DFT results

Compound  Space group  Method  Result
LiBaLaMoO$_6$ (2$\bar{1}$$\bar{1}$6) surface  R3  r²SCAN  E$_{surf}$ 0.79 J m⁻²
CuTaO3  R-3c  GGA-PBEsol  enthalpy of formation -2.06 eV per atom
Mn$_2$FeNiGe$_2$  P2$_1$/m  r²SCAN  largest atomic magnetic moment 3.48 Bohr magnetons; net magnetization 1.28 T; absolute spin polarisation at the Fermi level 12 %; min(E$_{non}$-FM) − E$_{FM}$ 42 meV per magnetic atom
Ir2CuB  P63/mmc  r²SCAN  calculated bandgap 0.00 eV